Computed values

[MACE-MPA-0 (machine-learned potential)] RuInSn (P4/mbm), 1 + 1 superlattice: bulk modulus = 94 GPa
[PET-OMat-S (machine-learned potential)] CdInSbSe (R3m): bulk modulus = 37 GPa